Simulation summary

| Compound | Symmetry | System | Theory | Remark | Result |
|---|---|---|---|---|---|
| CaO2 | C2/c | - | GGA-PBEsol | doubtful | average electron effective mass 0.96 m0 |
| monoclinic BaGeAs2O8 | C2/m | +1.6% biaxial strain in the (001) plane | GGA-PBEsol | - | lowest photon energy hν with α ≥ 10 μm⁻¹ 4.222 eV; reflectance (589 nm) 10.83 %; index of refraction n for 589 nm light 1.981; imaginary refractive index (589 nm) 0.000; index of refraction n for 193 nm light 1.990; imaginary refractive index (193 nm) 0.586 |
| tetragonal Mn3BeTe4 | P-4m2 | +1.5% uniaxial strain along [110] | GGA-PBEsol | - | average electron effective mass 4.69 m0 |
| tetragonal In2AuTi3 | P4/mmm | -3% biaxial strain in the (001) plane | GGA-PBEsol | - | volume 17 Å³/atom |
| orthorhombic NiRhVNb5 | Pmm2 | - | HSE | - | density of states N(E) averaged over approximately EF ± 0.2 eV 0.541 states/eV per atom |
| tetragonal GaCoGe | P4/nmm | +2.4% biaxial strain in the (001) plane, other dimensions held | rSCAN | - | density of states N(E) averaged over approximately EF ± 0.2 eV 0.326 states/eV per atom; degree of spin polarisation around EF 7.12 %; maximum site-projected spin moment 0.773 μB |
| tetragonal BeCN2 | I-42d | - | PBE0-1/3 | - | computed energy band gap 7.4 eV |
| rhombohedral Al4BNP4 | R3m | - | MACE-MPA-0 (machine-learned potential) | - | G_Hill 41.78 GPa; aggregate Young's modulus Y (VRH) 110.1 GPa; elastic modulus C11 147.3 GPa; elastic modulus C12 65.26 GPa; elastic modulus C13 67.07 GPa; elastic modulus C33 228.4 GPa |
| monoclinic Ni2CuPtFe | Pm | Pm order with 43% unlike pairs | r²SCAN | doubtful: it includes the strain energy of another functional's geometry | E_rel (reference: Pm ordering, 47% unlike pairs) -4.392 meV/atom |
| tetragonal RuCaBa2Se6 | I4/m | - | MACE-MPA-0 (machine-learned potential) | without LO-TO splitting | ω_max(Γ) 203 cm-1 |
| orthorhombic Co2Ru2NbTi | Imm2 | +1.5% biaxial strain in the (010) plane | MACE-MPA-0 (machine-learned potential) | - | strain energy 5.637 meV/atom; average in-plane stress (σxx + σyy)/2 (tensile > 0) 4.179 GPa |
| tetragonal Pd4Au | I4/mmm | - | HSE | - | computed energy band gap 0.0 eV |
| trigonal H2Hg2O3 | P-3m1 | - | rev-vdW-DF2 | - | volume 12 Å³/atom |
| trigonal Pd2RuFe | P3m1 | - | SevenNet-l3i5 (machine-learned potential) | - | volume 15 Å³/atom |
| trigonal Sn2PbBa3O9 | P-3m1 | - | M06-SX | - | computed smallest direct gap 2.256 eV |
| orthorhombic BiInZr4 | Cmmm | +2% biaxial strain in the (100) plane | r²SCAN | - | a 5.226 Å; lattice parameter b 10.05 Å; lattice parameter c 5.398 Å; ρ_calc 8.068 g/cm3; mean nearest-neighbor separation 3.089 Å; shortest Zr–neighbor distance in the first coordination shell 3.084 Å |